With DFT (PBEsol), we obtain for orthorhombic VTiO4 [No. 44] a heat of formation of -2.74 eV atom⁻¹.

With DFT (PBEsol), we obtain for tetragonal In2AgNaTe4 [No. 121] a heat of formation of -0.34 eV atom⁻¹.